With rev-vdW-DF2, we obtain for monoclinic W₂Mo₂STe₇ in Pm (+2% axial strain in the [100] direction) (remark: doubtful) a hole effective mass (harmonic mean over directions) of 1.911 m₀.
Calculations on orthorhombic Ga₃AlN₄ in Amm2 (-1% axial strain in the [010] direction) with GGA-PBE yield a hole effective mass (harmonic mean over directions) of 0.469 m₀.